Computed values

Task: estimate the DFT-PBEsol result for rutile TiO2 with 1 Zr for Ti in 8 formula units ((110) film clamped to the lattice of IrO2, space group Cm, the ideal rutile cell's axes a ≤ b, single domain at 0 K and fixed strain) (remark: the same calculation in r2SCAN+rVV10 missed its lab check; a very soft mode makes the permittivity uncertain normal to the film; for one orientation of the dopants; the cell is polar, so this may be a frozen ferroelectric's response; its symmetry isn't settled; undoped rutile TiO2 comes out much too soft).
Answer: lower bound on the mean static permittivity 180, static out-of-plane permittivity 209, lower bound on the static permittivity along a 220, lower bound on the static permittivity along b 220 and zero-frequency relative permittivity for E ∥ c 106